At the PBE0-D3(BJ)//ωB97X-D3(BJ) level, the gas-phase oxidative addition of H2 to Pt(CH2CHCH2)2 to form PtH2(CH2CHCH2)2 (remark: the same calculation in ωB97M-V missed its lab check on transition metals' reaction enthalpies) shows a reaction enthalpy ΔHr (298 K) of 30.5 kJ mol⁻¹.
At the r2SCAN+rVV10 level, the reaction O-[C6H11]* + Ru(EtCp)2 → O-Ru(EtCp)* + [C6H11]EtCp (Ru(EtCp)2 = bis(ethylcyclopentadienyl)ruthenium) at a full inhibitor layer of 3-hexyne (bound by hexyne + H* → C6H11*; 2.5 per nm²) on amorphous HfO2 with 6.7 OH per 100 Å² of surface (supercell area of 1.19 nm²) (remark: not checked against measurements; one patch of a glass that a learned potential made; the separated products may be too high) shows a reaction energy including product desorption, relative to the separated reactants of 2.74 eV.
At the B2GP-PLYP-D3(BJ)//ωB97X-D3(BJ) level, the gas-phase ion-pair formation e⁻ + SiCl3 → SiCl2⁺ + Cl⁻ + e⁻ (remark: not checked against measurements) shows a thermodynamic threshold energy at 0 K of 8.83 eV.
At the r2SCAN on r2SCAN+rVV10 geometries level, the reaction Al-N + NH3 → Al-NH2 + H-N of one molecule with one Al-N bond in glassy AlN (for one 1.9 Å bond chosen as representative, with 4 N around the Al under attack and 4 Al around the leaving N, at 112°, 116° and 121° to the bond) (remark: not checked against measurements; a learned potential made the glass; other bonds change too; the search is unsure in glasses with a metal) shows an encounter complex energy relative to the infinitely separated molecule and glass of 4.35 eV.
According to PBE0-D3(BJ)//ωB97X-D3(BJ), the gas-phase dissociative ionization e⁻ + NsBu2 → CH3CH2CH(CH3)NC(CH3)CH2CH3 + H⁺ + 2 e⁻ (parent molecule: di-sec-butylaminyl radical) (remark: not checked against measurements) has a thermodynamic threshold energy at 0 K of 14.91 eV.
According to PBEsol on HSE06 geometries, an O vacancy (charge +2; 5.8 Å into the amorphous Al2O3 from the interface; nearest its centre are Al at 2.1 Å, O at 2.5 Å and O at 2.5 Å) in a stack of Al2O3 on In0.5Ga0.5As(001) with cation termination (remark: atoms' shifts narrowly missed their lab check; one small model of the interface; the alloy is an ordered stand-in; atoms move off their sites) has an initial-state contribution to the defect-induced Al 2p binding-energy shift of an atom 3.5 Å from the defect's center of 0.74 eV, an initial-state contribution to the defect-induced O 1s binding-energy shift of an atom 3.6 Å from the defect's center of 0.59 eV, an initial-state contribution to the defect-induced Al 2p binding-energy shift of an atom 3.8 Å from the defect's center of 0.62 eV, an initial-state O 1s BE shift due to the defect for the atom with the lower of 2 distinct values 3.9 Å from its center of 0.92 eV and an initial-state ΔBE(O 1s) due to the defect (single atom, higher ΔBE of 2 site types 3.9 Å from defect center) of 1.37 eV.
At the ωB97M-V//ωB97X-D3(BJ) level, the gas-phase dissociation InMe(SiH3)⁺ → InMe⁺ + SiH3 (remark: not checked against measurements) shows a dissociation energy at 0 K of 2.65 eV.
According to r2SCAN+rVV10 on rev-vdW-DF2 geometries, an ordered monolayer of the amine C12H27N (R-NH2 → RNH2*, R = dodecyl) on bare (0001)-oriented ruthenium surface (remark: not checked against measurements; a small difference, which magnifies errors) has a grafting energy per additional molecule between grafting densities of 3.97 and 4.54 nm⁻² (negative = favourable) of -1.5 eV and a grafting energy per additional molecule between grafting densities of 4.54 and 5.29 nm⁻² (negative = favourable) of -1.1 eV.